Formula & Symmetry & System & Theory & d$_{NN}$(N) at the dislocation core, q = 0 [Å] & Loewdin partial charge of the nitrogen atom at the dislocation core, for overall defect charge 0 [e] & Hirshfeld magnetic moment of N at the dislocation core in charge state 0 [μB] & Distance from the dislocation core center to the most stable site, q = 0 [Å] & Percentage excess in Voronoi volume, in the pristine core, at its preferred site in charge state 0 [%] \\
\hline
SiC & No. 186 & substitutional N on the Si site at the C core of the basal 90° Shockley partial dislocation, 4H polytype, Burgers vector 1/3⟨1-100⟩, line along ⟨11-20⟩, glide plane (0001), core structure: glide set, with the double-period reconstruction, one defect per 12.3 Å of line & r²SCAN & 1.52 & -0.17 & 0.08 & 2.2 & -2.3 \\